Simulation summary

| compound | space group | functional | remark | result |
|---|---|---|---|---|
| germanium monosulfide | P4/nmm, no. 129 | r2SCAN+rVV10 | has imaginary modes | most imaginary phonon frequency -138 cm-1; highest phonon frequency 315 cm-1; highest longitudinal phonon frequency at gamma 309 cm-1 |
| Be$_2$Rb$_2$Si$_2$O$_7$ | Pnn2, no. 34 | DFT-r2SCAN | has imaginary modes | most imaginary phonon frequency -21 cm-1; highest phonon frequency 1195 cm-1; highest longitudinal phonon frequency at gamma 1195 cm-1 |
| Rb3CoF6 | C2/m | r2SCAN+U | has imaginary modes | most imaginary phonon frequency -37 cm-1; highest phonon frequency 536 cm-1; highest longitudinal phonon frequency at gamma 536 cm-1 |
| CoBaTeO$_5$ | C2/c, no. 15 | r2SCAN+U | has imaginary modes | most imaginary phonon frequency -20 cm-1; highest phonon frequency 776 cm-1 |
| Mg$_3$Sr$_2$H$_{10}$ | C2/m, no. 12 | DFT-r2SCAN | has imaginary modes | most imaginary phonon frequency -160 cm-1; highest phonon frequency 1525 cm-1 |
| Sb$_2$TeS$_5$ | Cmcm, no. 63 | r2SCAN+rVV10 | has imaginary modes | most imaginary phonon frequency -203 cm-1; highest phonon frequency 375 cm-1; highest longitudinal phonon frequency at gamma 374 cm-1 |
| P-AlTi$_3$C | - | DFT-r2SCAN | has imaginary modes | most imaginary phonon frequency -35 cm-1; highest phonon frequency 692 cm-1 |
| V$_2$CrBaO$_8$ | P$\bar{3}$m1, no. 164 | r2SCAN+U | has imaginary modes | most imaginary phonon frequency -228 cm-1; highest phonon frequency 1002 cm-1 |